Computed values

* gaseous SiCl(NH3), name: amminechlorosilicon: binary-encounter-Bethe (BEB) theory on Hartree-Fock orbitals with an ωB97M-V threshold (remark: not checked against measurements) total electron-impact ionization cross section at 8 eV 0.648 Å², total electron-impact ionization cross section at 10 eV 1.34 Å², total electron-impact ionization cross section at 12 eV 2.20 Å², total electron-impact ionization cross section at 15 eV 3.84 Å², total electron-impact ionization cross section at 20 eV 6.07 Å², total electron-impact ionization cross section at 30 eV 8.92 Å²
* gaseous InMeCl, name: chloro(methyl)indium: binary-encounter-Bethe (BEB) theory on Hartree-Fock orbitals with an ωB97M-V threshold (remark: not checked against measurements) total electron-impact ionization cross section at 8 eV 0.00381 Å², total electron-impact ionization cross section at 10 eV 0.293 Å², total electron-impact ionization cross section at 12 eV 0.747 Å², total electron-impact ionization cross section at 15 eV 2.11 Å², total electron-impact ionization cross section at 20 eV 4.56 Å², total electron-impact ionization cross section at 30 eV 7.54 Å²
* gaseous Ir(NMe2)2, name: bis(dimethylamido)iridium: binary-encounter-Bethe (BEB) theory on Hartree-Fock orbitals with an ωB97M-V threshold (remark: not checked against measurements; its ionization threshold is unsure; Hartree-Fock's electronic state may differ from DFT's) total electron-impact ionization cross section at 8 eV 0.0752 Å², total electron-impact ionization cross section at 10 eV 0.531 Å², total electron-impact ionization cross section at 12 eV 1.54 Å², total electron-impact ionization cross section at 15 eV 3.62 Å², total electron-impact ionization cross section at 20 eV 8.12 Å², total electron-impact ionization cross section at 30 eV 14.8 Å²
* gaseous RhCp(NH3), name: ammine(cyclopentadienyl)rhodium: binary-encounter-Bethe (BEB) theory on Hartree-Fock orbitals with an ωB97M-V threshold (remark: not checked against measurements; Hartree-Fock's electronic state may differ from DFT's) total electron-impact ionization cross section at 8 eV 0.635 Å², total electron-impact ionization cross section at 10 eV 1.80 Å², total electron-impact ionization cross section at 12 eV 3.24 Å², total electron-impact ionization cross section at 15 eV 5.59 Å², total electron-impact ionization cross section at 20 eV 9.71 Å², total electron-impact ionization cross section at 30 eV 15.7 Å²
* gaseous AlMe, name: methylaluminium: binary-encounter-Bethe (BEB) theory on Hartree-Fock orbitals with an ωB97M-V threshold (remark: not checked against measurements) total electron-impact ionization cross section at 8 eV 0.0878 Å², total electron-impact ionization cross section at 10 eV 0.887 Å², total electron-impact ionization cross section at 12 eV 1.58 Å², total electron-impact ionization cross section at 15 eV 2.60 Å², total electron-impact ionization cross section at 20 eV 4.36 Å², total electron-impact ionization cross section at 30 eV 6.24 Å²
* gaseous Mo(NtBu)(NMe2)2, name: (tert-butylimido)bis(dimethylamido)molybdenum: binary-encounter-Bethe (BEB) theory on Hartree-Fock orbitals with an ωB97M-V threshold (remark: not checked against measurements; Hartree-Fock's electronic state may differ from DFT's; a ground state's spin is unsure) total electron-impact ionization cross section at 8 eV 0.933 Å², total electron-impact ionization cross section at 10 eV 1.77 Å², total electron-impact ionization cross section at 12 eV 3.23 Å², total electron-impact ionization cross section at 15 eV 6.01 Å², total electron-impact ionization cross section at 20 eV 12.9 Å², total electron-impact ionization cross section at 30 eV 23.3 Å²
* gaseous [Cu(iPr-amd)]2, name: (N,N'-diisopropylacetamidinato)copper dimer: binary-encounter-Bethe (BEB) theory on Hartree-Fock orbitals with an ωB97M-V threshold (remark: not checked against measurements; its ionization threshold is unsure; Hartree-Fock's electronic state may differ from DFT's) total electron-impact ionization cross section at 8 eV 0.304 Å², total electron-impact ionization cross section at 10 eV 1.02 Å², total electron-impact ionization cross section at 12 eV 2.07 Å², total electron-impact ionization cross section at 15 eV 5.56 Å², total electron-impact ionization cross section at 20 eV 15.8 Å², total electron-impact ionization cross section at 30 eV 32.1 Å²
* gaseous OsMe3, name: trimethylosmium: binary-encounter-Bethe (BEB) theory on Hartree-Fock orbitals with an ωB97M-V threshold (remark: not checked against measurements; Hartree-Fock's electronic state may differ from DFT's) total electron-impact ionization cross section at 8 eV 0.147 Å², total electron-impact ionization cross section at 10 eV 0.597 Å², total electron-impact ionization cross section at 12 eV 1.34 Å², total electron-impact ionization cross section at 15 eV 3.06 Å², total electron-impact ionization cross section at 20 eV 6.83 Å², total electron-impact ionization cross section at 30 eV 11.7 Å²
* gaseous Fe(CO)2(NO), name: dicarbonyl(nitrosyl)iron: binary-encounter-Bethe (BEB) theory on Hartree-Fock orbitals with an ωB97M-V threshold (remark: not checked against measurements; its ionization threshold is unsure; Hartree-Fock's electronic state may differ from DFT's; spin-contaminated) total electron-impact ionization cross section at 8 eV 0.0320 Å², total electron-impact ionization cross section at 10 eV 0.223 Å², total electron-impact ionization cross section at 12 eV 0.537 Å², total electron-impact ionization cross section at 15 eV 1.09 Å², total electron-impact ionization cross section at 20 eV 2.37 Å², total electron-impact ionization cross section at 30 eV 5.46 Å²
* gaseous Rh(NH2)(chd), name: amido(1,3-cyclohexadiene)rhodium: binary-encounter-Bethe (BEB) theory on Hartree-Fock orbitals with an ωB97M-V threshold (remark: not checked against measurements; Hartree-Fock's electronic state may differ from DFT's) total electron-impact ionization cross section at 8 eV 0.114 Å², total electron-impact ionization cross section at 10 eV 0.721 Å², total electron-impact ionization cross section at 12 eV 1.74 Å², total electron-impact ionization cross section at 15 eV 4.01 Å², total electron-impact ionization cross section at 20 eV 8.49 Å², total electron-impact ionization cross section at 30 eV 15.1 Å²
* gaseous V(OiPr), name: isopropoxovanadium: binary-encounter-Bethe (BEB) theory on Hartree-Fock orbitals with an ωB97M-V threshold (remark: not checked against measurements; Hartree-Fock's electronic state may differ from DFT's) total electron-impact ionization cross section at 8 eV 0.495 Å², total electron-impact ionization cross section at 10 eV 1.07 Å², total electron-impact ionization cross section at 12 eV 1.65 Å², total electron-impact ionization cross section at 15 eV 2.90 Å², total electron-impact ionization cross section at 20 eV 5.61 Å², total electron-impact ionization cross section at 30 eV 9.47 Å²
* gaseous CH2SH, name: sulfanylmethyl radical: binary-encounter-Bethe (BEB) theory on Hartree-Fock orbitals with an ωB97M-V threshold (remark: not checked against measurements) total electron-impact ionization cross section at 8 eV 0.0543 Å², total electron-impact ionization cross section at 10 eV 0.340 Å², total electron-impact ionization cross section at 12 eV 0.705 Å², total electron-impact ionization cross section at 15 eV 1.47 Å², total electron-impact ionization cross section at 20 eV 2.99 Å², total electron-impact ionization cross section at 30 eV 5.05 Å²
* gaseous ZrMe3, name: trimethylzirconium: binary-encounter-Bethe (BEB) theory on Hartree-Fock orbitals with an ωB97M-V threshold (remark: not checked against measurements; Hartree-Fock's electronic state may differ from DFT's) total electron-impact ionization cross section at 8 eV 0.329 Å², total electron-impact ionization cross section at 10 eV 0.731 Å², total electron-impact ionization cross section at 12 eV 1.61 Å², total electron-impact ionization cross section at 15 eV 3.26 Å², total electron-impact ionization cross section at 20 eV 6.78 Å², total electron-impact ionization cross section at 30 eV 11.1 Å²
* gaseous FeCpEt(CO), name: carbonyl(cyclopentadienyl)(ethyl)iron: binary-encounter-Bethe (BEB) theory on Hartree-Fock orbitals with an ωB97M-V threshold (remark: not checked against measurements; Hartree-Fock's electronic state may differ from DFT's; a ground state's spin is unsure) total electron-impact ionization cross section at 8 eV 0.292 Å², total electron-impact ionization cross section at 10 eV 0.992 Å², total electron-impact ionization cross section at 12 eV 1.97 Å², total electron-impact ionization cross section at 15 eV 3.57 Å², total electron-impact ionization cross section at 20 eV 7.35 Å², total electron-impact ionization cross section at 30 eV 13.8 Å²
* gaseous SnHEt2, name: diethylhydridotin: binary-encounter-Bethe (BEB) theory on Hartree-Fock orbitals with an ωB97M-V threshold (remark: not checked against measurements) total electron-impact ionization cross section at 8 eV 0.149 Å², total electron-impact ionization cross section at 10 eV 0.597 Å², total electron-impact ionization cross section at 12 eV 1.41 Å², total electron-impact ionization cross section at 15 eV 3.01 Å², total electron-impact ionization cross section at 20 eV 6.67 Å², total electron-impact ionization cross section at 30 eV 11.7 Å²
* gaseous BMeEt, name: ethyl(methyl)boron: binary-encounter-Bethe (BEB) theory on Hartree-Fock orbitals with an ωB97M-V threshold (remark: not checked against measurements) total electron-impact ionization cross section at 8 eV 0.171 Å², total electron-impact ionization cross section at 10 eV 0.525 Å², total electron-impact ionization cross section at 12 eV 0.819 Å², total electron-impact ionization cross section at 15 eV 1.59 Å², total electron-impact ionization cross section at 20 eV 4.00 Å², total electron-impact ionization cross section at 30 eV 7.46 Å²